compound, space group, system, method, remark, result
bare monoclinic ZrO2(-111), -, "band of the symmetric N-C stretch of CH3 bonded to N (one mode per cell) at the reacting site after the step SiMe3(NMe2) → SiMe3* + NMe2*, 1.3 nm² cell", rev-vdW-DF2, the product may have lower forms, avg. bond length (stretching bonds) 1.477 Å
Co diffusion in bulk Rh, -, -, DFT (PBEsol), the same calculation in r2SCAN missed its lab check, "activation enthalpy of diffusion, including any defect formation enthalpy 3.79 eV"
CdF₂ in its bulk form, Fm-3m, etch reaction CdF2(s) + 2 pyridine(g) → CdF2(py)2(g) (py = pyridine), RPBE//r2SCAN+rVV10, only r2SCAN+rVV10 has a lab check's verdict, overall ΔE per removed atom 0.41 eV
CdSe, F4̄3m, "cleavage along the (111) plane, cleaved between atomic layers 2.65 Å apart, one surface Cd-terminated and the other Se-terminated", DFT (r2SCAN), on a k-mesh that may miss the band edges, calculated band gap at a rigid opening of 1.4 Å 0.00 eV; calculated band gap at a rigid opening of 1.9 Å 0.00 eV; calculated band gap at a rigid opening of 2.6 Å 0.00 eV; calculated band gap at a rigid opening of 3.6 Å 0.00 eV
diamond cubic Si, Fd-3m, "Te on Si's site next to interstitial F, charge 0, spin 1/2, about C3v symmetry, nucleus: Si with 4 Si at 2.35 to 2.36 Å, 5.78 Å from the atom with the most spin, mean of 3 alike", DD-PBE0 on HSE06 geometries, the cell is far too small for this state; sensitive to the k-mesh, spin-up minus spin-down electron count in the atom's Voronoi cell 0.004 electrons
"amorphous multicomponent oxide with In, Ga and Zn cations in a mole ratio of 1:1:2", -, "Ga atom (with a share of the trapped electrons; neighbours O at 1.90, 1.92 and 1.93 Å; nearest metal Ga at 2.54 Å; 1.48 Å from the defect) at an O vacancy (charge 0; the missing O was bonded to 2 Ga and 1 Zn; nearest metals Ga at 1.5 Å, Ga at 1.7 Å, Zn at 2.0 Å, Zn at 3.5 Å and Ga at 3.6 Å)", LAK on r2SCAN geometries, such values missed their lab check; a learned potential made the glass, C_Q(⁷¹Ga) -22.9 MHz; asymmetry η_Q of the quadrupole coupling tensor 0.37
HfO₂, Pca2₁, "substitutional yttrium impurity at the hafnium site next to the hydrogen interstitial, charge -2, C1 symmetry, local vibrational mode: the highest of 3", DFT (r2SCAN), -, H→D isotope shift of the defect's harmonic vibrational frequency -427.2 cm-1; H/D wavenumber ratio in the harmonic approximation on deuteration of the defect 1.398
N-incorporated SiO₂ on the polar surfaces of 4H-SiC, -, "O vacancy with added H (charge 0; spin moment 1 μB; 1.6 Å into the amorphous SiO2 from the interface at the Si face (0001) of 4H-SiC; nearest its centre are Si at 0.7 Å, O at 1.5 Å and O at 1.5 Å) in a stack", PBEsol on HSE06 geometries, atoms' shifts narrowly missed their lab check; one small model of the interface; a lower structure may be missing, defect-induced initial-state Si 2p CLS of a single atom at 4.7 Å from the centre of the defect 0.01 eV; defect-induced initial-state O 1s CLS of a single atom at 4.9 Å from the centre of the defect 0.03 eV; defect-induced initial-state C 1s CLS of a single atom at 4.9 Å from the centre of the defect 0.04 eV; defect-induced initial-state O 1s CLS of a single atom at 5.2 Å from the centre of the defect 0.05 eV
zircon-type ZrSiO₄, -, "oxygen–silicon divacancy, charge -3, spin 1/2, about Cs symmetry, nucleus: O with 1 Si at 1.63 Å and 2 Zr at 2.16 to 2.23 Å, 2.23 Å from the atom with the most spin", DD-PBE0 on HSE06 geometries, -, ¹⁷O Fermi contact term -5.37 MHz; ¹⁷O anisotropic hfi parameter (A∥ − a)/2 -0.34 MHz; electric quadrupole interaction constant eQV_zz/h of O-17 -2.94 MHz; spin-up minus spin-down electron count in the atom's Voronoi cell 0.007 electrons
β-Ga₂O₃ (010) surface without adsorbates, -, "F atom (in C4F5; bonded to C; F-C 1.39 Å; one of 4 alike) of reacted hexafluorobutadiene (split into F (on Ga) and C4F5 (on Ga and O)), 0.73 nm⁻² coverage", HSE06 ΔSCF on r2SCAN+rVV10 geometries, "not checked against measurements; the surface is metastable, as it has a lower form; other products may be lower", "core-level F 1s binding-energy shift (relative to F bonded to C in gaseous C4F6, a weighted mean over 6 such atoms) -2.52 eV"
cleavage of the Si–N bond of the silicon nitride cluster model SiF₃-NHSiH₃ by H₂SO₄ in aqueous solution, -, "3 more waters included explicitly, 1 mol dm⁻³ etchant with its components already associated, proceeds associatively", r2SCAN-D4/SMD//B3LYP-D4, "this method missed its lab check; counts from a minimum that may not be reached; rough, as its top isn't a saddle; ωB97M-V's Si-N barriers are far below those from measured etch rates", "Gibbs free energy barrier at 25 °C (largest rise from the reactants or any preceding minimum, including off-path minima) 50.3 kJ mol⁻¹; base-10 logarithm of the per-bond Eyring rate in s⁻¹ at 25 °C and a pre-associated etchant concentration of 1 mol L⁻¹ 4.0"
shorted FeCAP made of (111)-oriented Pca21 ZrO₂ and Ru(0001) electrodes, -, "6 cation planes thick, hcp Ru strained to fit the film, abrupt single-domain model, polarization counted from cubic fluorite, with 1 O removed for each outermost cation at its top interface, polarized away from the top interface", PBEsol on r2SCAN+rVV10 geometries, not checked against measurements, E_z in the film (+z along the out-of-plane polarization) 2.3 MV/cm
TiI4 adsorbed on Al-terminated γ-TiAl(110) precovered with 8.8 CH3 per nm², -, A = 1.37 nm², rev-vdW-DF2, the surface itself rearranges; the layer rearranges into a lower form than its reference; the layer has a lower arrangement that the search missed; the search may have missed a lower arrangement of the layer; may include a further rebuilding of the surface; the layer is metastable, "net Bader charge of the adsorbate -0.23 e; work function change upon adsorption, ΔΦ 0.48 eV; highest harmonic wavenumber of the adsorbate 314 cm-1"
"vacancy-compensated P42/nmc HfO₂ with 6.25 cation% Sr and 3.12% of the O sites empty (dopants filling adjacent cation layers in sequence, layer normal along c of the polar phase)", -, "σ = 0, Hf₃₀Sr₂O₆₂ supercell", DFT (r2SCAN), "the same calculation in r2SCAN+rVV10 missed its lab check; the tetragonal cell is distorted, and is tetragonal only on average", relative energy (polar Pca2_1 phase = 0) 11.7 meV per formula unit
"oxygen vacancy in amorphous mixed Sn–Zn oxide, metal ratio Sn:Zn = 1:2", -, "averaged over sites, E_F = CBM, ½O₂ reference", HSE06 (relaxed in HSE06), "a learned potential made the glass; not checked against measurements; some of its traps are shallow in r2SCAN, and may ionise in a larger cell", formation energy in charge state 0 3.17 eV
the reaction Mo((CH3)3CN)2(N(CH3)2)2* → Mo((CH3)3CN)(N(CH3)2)2* + (CH3)3CN* on Mo(321) precovered with 7.8 H per nm², -, 1.67 nm² cell, rev-vdW-DF2, -, Mo-N separation at the saddle point for the dissociating bond 2.80 Å; TS imaginary mode frequency with a frozen slab (absolute value) 45 cm-1; q_Bader(ads) at the TS -1.42 e; change in forward activation energy on including zero-point energy -0.02 eV